Calculated properties

formula  system  theory  remark  initial-state O 1s binding-energy shift (relative to its element's mean in the defect-free film) [eV]  initial-state O 1s binding-energy shift (relative to the same atom without the defect) [eV]
amorphous InGaZnO₄ (a-InGaZnO₄)  O atom (bonded to 1 In, 1 Ga and 2 Zn; 3.90 Å from the defect) at interstitial H (charge +1; as a hydroxyl; nearest metals Ga at 2.5 Å, Zn at 2.5 Å, Zn at 2.5 Å, Zn at 2.6 Å and Ga at 3.0 Å)  r2SCAN meta-GGA  not checked against measurements; a learned potential made the glass; without the cell's charged background, about 0.2 eV higher per unit of positive charge; with the core hole its sign may differ  0.19  0.24